{"formula": "Sc2Lu2N2O3", "sg": "Cm, monoclinic", "xc": "HSE06", "remark": "doubtful: it includes the strain energy of another functional's geometry", "Lu4N2O3–Sc4N2O3 mixing energy (C2/m endmembers as reference) [meV/atom]": 17.17}